DFT results

Within LAK on r2SCAN geometries, an O atom (bonded to 1 In and 2 Zn; 3.03 Å from the defect) at interstitial H (charge -1; as a hydroxyl; nearest metals Ga at 2.3 Å, Zn at 2.5 Å, Ga at 2.7 Å, Ga at 2.8 Å and Zn at 3.0 Å) in low-density amorphous InGaZnO4 (4.75 g/cm³) (remark: such values missed their lab check; a learned potential made the glass; it may ionize in a larger cell; metals trap two of the electrons, and in HSE06 such forms are almost never as stable as charge +1; includes a lasting rearrangement of the glass) is found to have a ¹⁷O quadrupolar coupling constant C_Q of 3.90 MHz.